Calculated properties

When a neutral interstitial N atom in tetragonal YAg₂Si₂ (I4/mmm) (25-atom cell) is calculated with DFT-HSE06, the density of states within about 0.4 eV of the Fermi level is 0.189 states/eV per atom.

We ran DFT-r2SCAN on a neutral native Sb interstitial in tetragonal Au₅SiSb (P4/mmm) (28-atom cell) and found that its density of states within about 0.4 eV of the Fermi level is 0.301 states/eV per atom.

We ran r²SCAN+D3(BJ) on Sb substituting for Pt in trigonal TiPtSe₃Te (P3m1) (1 in 4) and found that its density of states within about 0.4 eV of the Fermi level is 0.441 states/eV per atom.

When a neutral Pd vacancy in MgPd2Zn (I4/mmm) (32-atom cell) is calculated with DFT (LDA), the density of states within about 0.4 eV of the Fermi level is 0.284 states/eV per atom.

When cubic Ti₃TaN (Pm3̄m) is calculated with GAM, the density of states within about 0.4 eV of the Fermi level is 0.661 states/eV per atom.

We ran r²SCAN+D3(BJ) on a neutral Te-on-In antisite (6-fold site) in In2Sb2SeTe5 (Cm) (30-atom cell) and found that its density of states within about 0.4 eV of the Fermi level is 0.260 states/eV per atom.

When Ta substituting for Sc in tetragonal Sc₂Rh₅B₂Ge (P4/mbm) (1 in 8) is calculated with DFT-r2SCAN, the density of states within about 0.4 eV of the Fermi level is 0.294 states/eV per atom.

We ran DFT-PBEsol on monoclinic ZrMn₃In₆ (Pm) and found that its density of states within about 0.4 eV of the Fermi level is 0.610 states/eV per atom, its spin polarisation near the Fermi level is -21.01 %, its largest spin moment on one atom is 3.460 μB and its energy of mixing from Mn2In3 and Zr2In3 in the P4/m structure is 3.740 meV/atom.

When a neutral vacant Zr site (next to 11 Zr) in hexagonal YZr₁₁ (P6/mmm) (36-atom cell) is calculated with DFT-r2SCAN, the density of states within about 0.4 eV of the Fermi level is 1.168 states/eV per atom.

We ran DFT-HSE06 on hexagonal Ti₂Sn (P6₃/mmc) and found that its density of states within about 0.4 eV of the Fermi level is 0.430 states/eV per atom.

When a neutral interstitial H atom in hexagonal Sc₅Sn₃ (P6₃/mcm) (32-atom cell) is calculated with DFT-HSE06, the density of states within about 0.4 eV of the Fermi level is 0.470 states/eV per atom.

When Ni2AuAgSn4 (C2/m) is calculated with BEEF-vdW, the density of states within about 0.4 eV of the Fermi level is 0.498 states/eV per atom.